Computed values

Compound, Case, Functional, Remark, Result
carbon interstitial near the heterointerface of an amorphous Al2O3 film on amorphous InGaZn4O7, "5.7 Å into the amorphous InGaZn4O7 from interface 2, bonded to 3 O at charge +4, bonded to 1 In + 2 O at charge +2, Fermi level at the VBM of amorphous InGaZn4O7, against graphite", DFT-r2SCAN, one site in one model; not checked against measurements, formation energy (charge +2) -0.25 eV
O-site F dopant in amorphous InGaZnO (In/Ga/Zn = 1/4/1), "at an O site originally bonded to Ga at 1.81 Å, Ga at 1.93 Å, Ga at 1.94 Å, Fermi level at the conduction band minimum, against ½F2 and ½O2", DD-PBE0, a learned potential made the glass; not checked against measurements; one site in one model, formation energy (charge +1) 0.17 eV
OC(O)CHCO adsorbed on Rh(100), -, r2SCAN+rVV10//rev-vdW-DF2, the same calculation in rev-vdW-DF2 missed its lab check, "formation energy (against H2O(g), CH4(g) and H2(g)) 3.65 eV"
CH2 adsorbed on Si-terminated IrSi(011) (axes b < a < c) precovered with 8.9 CH3 per nm², 1.57 nm² cell, RPBE//rev-vdW-DF2, the same calculation in rev-vdW-DF2 missed its lab check on clean surfaces; the layer has a lower arrangement that the search missed, formation energy (against CH4(g) and H2(g)) 1.78 eV; change in adsorption energy from the clean surface (positive if weaker) 0.61 eV
surface-bound AlH3Cl on aluminum-terminated Ni2Al3(10-11), -, rev-vdW-DF2, this method missed its lab check, "formation energy (against Al(s), HCl(g) and H2(g)) -2.84 eV"
interstitial Cl in amorphous In-Ga-Zn oxide (In:Ga:Zn = 5:1:6), "at a site where it rests at charge -1 as a chloride ion, with Cl bonded to Zn at 2.34 Å, Zn at 2.43 Å, Zn at 2.51 Å, Fermi level at the conduction band minimum, against ½Cl2", DD-PBE0, a learned potential made the glass; not checked against measurements; one site in one model; includes a lasting rearrangement of the glass, formation energy (charge -1) -1.12 eV
an O vacancy near the interface of SiO2 on the polar faces of Al0.25Ga0.75N, "1.4 Å into the amorphous SiO2 from interface 2, the N face, (000-1), of Al0.25Ga0.75N against SiO2, at a site bonded to 2 Si, Fermi level at the VBM of Al0.25Ga0.75N, against O2 molecules", HISS, one site in one model; not checked against measurements, formation energy (charge +1) 3.50 eV; formation energy (charge 0) 5.23 eV
SiH3SiHSiH3 on silicon-terminated tetragonal MoSi2(112) with a pre-existing (CH3)3CN coverage of 2.4 per nm², 1.65 nm² cell, RPBE//rev-vdW-DF2, "the same calculation in rev-vdW-DF2 missed its lab check on clean surfaces; the layer rearranges into a higher form than its reference, and a lower one may exist", formation energy (against SiH4(g) and H2(g)) 0.96 eV
"Rh(CH2CHCH2)(CO) adsorbed on Si-terminated RhSi(011) (MnP type, axes b < a < c) carrying 6.3 preadsorbed Cl per nm²", 1.58 nm² cell, RPBE//rev-vdW-DF2, the same calculation in rev-vdW-DF2 missed its lab check on clean surfaces, "formation energy (against Rh(s), CH4(g), H2O(g) and H2(g)) 5.59 eV"
CH2C(CH2)N adsorbate on a Ni/Si-terminated NiSi(010) slab (bulk axes b < a < c), -, optB88-vdW//rev-vdW-DF2, the same calculation in rev-vdW-DF2 missed its lab check, "formation energy (against CH4(g), NH3(g) and H2(g)) 2.13 eV"
interstitial oxygen near the interfaces of a ZrO2/SiO2 bilayer dielectric on Si(001), "0.9 Å into the amorphous SiO2 from interface 1, the upper (001) face of Si against SiO2, bonded to 2 Si at charge +1, bonded to 2 Si at charge -2, Fermi level at the VBM of Si, against O2 molecules", DFT-HSE06, one site in one model; the defect moves or rebonds away from this site; not converged with the cell's size; its depth differs with its charge; not checked against measurements, formation energy (charge -2) -1.72 eV
NH2NH adsorbed on Ru(10-15) precovered with 1.2 dmbd per nm², "1.69 nm² cell, dmbd: 2,3-dimethylbutadiene", r2SCAN+rVV10//rev-vdW-DF2, the same calculation in rev-vdW-DF2 missed its lab check on clean surfaces, formation energy (against NH3(g) and H2(g)) 0.16 eV
Ga vacancy near the SiO2/GaN(1-100) interface, "6.3 Å into the GaN from interface 1, at a site bonded to 4 N, Fermi level at the VBM of GaN, against α-Ga", DFT-HSE06, one site in one model; a hybrid's energy for a metal is a doubtful reference; not checked against measurements, formation energy (charge 0) 7.80 eV; formation energy (charge -1) 9.24 eV; formation energy (charge -2) 11.09 eV; formation energy (charge -3) 13.45 eV
HCO adsorbed on Ir(211) precovered with hexafluoroacetylacetonate at 1.6 per nm², "1.82 nm² cell, hfac: hexafluoroacetylacetonate", r2SCAN+rVV10//rev-vdW-DF2, the same calculation in rev-vdW-DF2 missed its lab check on clean surfaces, "formation energy (against CH4(g), H2O(g) and H2(g)) 0.70 eV"
atomic H on mixed-terminated (Al/Ir) IrAl(110) precovered with 7.8 CH3 species per nm², 1.02 nm² cell, optB88-vdW//rev-vdW-DF2, the same calculation in rev-vdW-DF2 missed its lab check on clean surfaces, formation energy (against H2(g)) -0.30 eV; change in adsorption energy from the clean surface (positive if weaker) 0.27 eV
Hf(NH3)Cp adsorbed on Hf/N-terminated HfN(100), -, optB88-vdW//rev-vdW-DF2, "the same calculation in rev-vdW-DF2 missed its lab check; some starts fell apart, so it may be short-lived", "formation energy (against Hf(s), CH4(g), NH3(g) and H2(g)) 4.23 eV"